r2SCAN+rVV10 gives Ag3TaTe4 (P-43m) a hydrostatic pressure coefficient of the energy gap of -31.7 meV/GPa, a calculated dE_g/d ln V of 0.71 eV, a calculated direct-gap volume deformation potential a_V of 0.50 eV and a bulk modulus −V(∂P/∂V) of 22.4 GPa.

r²SCAN gives SmOCl (P4/nmm) (remark: 4f levels left out) a hydrostatic pressure coefficient of the energy gap of -50.0 meV/GPa, a calculated dE_g/d ln V of 4.17 eV, a calculated direct-gap volume deformation potential a_V of 4.17 eV and a bulk modulus −V(∂P/∂V) of 83.5 GPa.

r²SCAN predicts that MnSc2ZrS6 (R3) has a hydrostatic pressure coefficient of the energy gap of -39.1 meV/GPa, a calculated dE_g/d ln V of 3.24 eV, a calculated direct-gap volume deformation potential a_V of 3.34 eV, a d ln μ/d ln V of the magnetic moment μ of 0.11 and a bulk modulus −V(∂P/∂V) of 82.9 GPa.

r²SCAN predicts that BaCuF5 (C2/m) has a hydrostatic pressure coefficient of the energy gap of 12.2 meV/GPa, a calculated dE_g/d ln V of -0.67 eV, a calculated direct-gap volume deformation potential a_V of -0.76 eV, a d ln μ/d ln V of the magnetic moment μ of 0.04 and a bulk modulus −V(∂P/∂V) of 54.9 GPa.

r²SCAN gives VCrAl (I4mm) a hydrostatic pressure coefficient of the energy gap of -16.0 meV/GPa, a calculated dE_g/d ln V of 1.92 eV, a calculated direct-gap volume deformation potential a_V of 2.24 eV, a d ln μ/d ln V of the magnetic moment μ of 1.86 and a bulk modulus −V(∂P/∂V) of 120 GPa.

r²SCAN predicts that CaAg(SeO3)2 (C2/c) has a hydrostatic pressure coefficient of the energy gap of 4.9 meV/GPa, a calculated dE_g/d ln V of -0.23 eV, a calculated direct-gap volume deformation potential a_V of -0.31 eV, a d ln μ/d ln V of the magnetic moment μ of -0.08 and a bulk modulus −V(∂P/∂V) of 47.2 GPa.

r2SCAN+rVV10 predicts that SrAg2SnSe4 (I222) has a hydrostatic pressure coefficient of the energy gap of -57.9 meV/GPa, a calculated dE_g/d ln V of 2.19 eV and a bulk modulus −V(∂P/∂V) of 37.8 GPa.

r2SCAN+U+rVV10 gives C8H16CoO12 (P-1) a hydrostatic pressure coefficient of the energy gap of -106 meV/GPa, a calculated dE_g/d ln V of 2.21 eV, a calculated direct-gap volume deformation potential a_V of 1.97 eV, a d ln μ/d ln V of the magnetic moment μ of 0.00 and a bulk modulus −V(∂P/∂V) of 20.8 GPa.